| Crystal | Space group | Case | Functional | Remark | Result |
|---|---|---|---|---|---|
| alpha-Al$_2$O$_3$ | - | Pt$_{\mathrm{Al}}$, energetically preferred configuration in each charge state | DFT-HSE06 | not checked against measurements | relaxation volume ΔV$_{rel}$ of the +1 charge state, Fermi energy at the valence band edge 6.5 Å³; relaxation volume at charge +1, Fermi level at the bottom of the conduction band 14.7 Å³; dE_f/dε_∥ ((001) biaxial strain, tension positive, charge state +1, E$_F$ = E$_{VBM}$) -87 meV/%; first derivative of the defect formation energy with respect to tensile strain, [100] uniaxial stress, q = +1, Fermi level pinned at the top of the valence band -31 meV/% |
| monoclinic HfO2 | P21/c | Al on Hf's site next to Sr on Hf's site, in its lowest form at each charge | DFT-r2SCAN | not checked against measurements | relaxation volume ΔV$_{rel}$ of the -3 charge state, Fermi energy at the valence band edge 12.9 Å³; relaxation volume at charge -3, Fermi level at the bottom of the conduction band 10.3 Å³; dE_f/dε_∥ ((001) biaxial strain, tension positive, charge state -3, E$_F$ = E$_{VBM}$) -183 meV/%; first derivative of the defect formation energy with respect to tensile strain, [100] uniaxial stress, q = -3, Fermi level pinned at the top of the valence band -195 meV/% |